Calculated properties

crystal, case, functional, remark, single stable charge state over the full range of EF in the Si gap [e]
Si dangling bond (backed by three O) with added F near the interface of SiO2 on Si(001) (model 3), 3.6 Å into the amorphous SiO2 from interface 2, HSE, one site in one model; shallow levels aren't counted; a lower structure may be missing, 0.00